Simulation summary

1. clean anatase TiO2(101), S atom (bonded to H and C, and to Ti of the surface) of intact adsorbed MeSH, surface concentration Γ = 0.86 nm⁻²: PBEsol ΔSCF on r2SCAN+rVV10 geometries (remark: not checked against measurements) core-level S 2p3/2 binding-energy shift (relative to S bonded to H and C in gaseous MeSH) -0.30 eV